Within OFR2, tetragonal Cr2Co5NiS8 [I-4m2] (remark: doubtful: it includes the strain energy of another functional's geometry) is found to have a mixing enthalpy with respect to P-43m CrNi3S4 and P-43m CrCo3S4 of 2.582 meV per atom.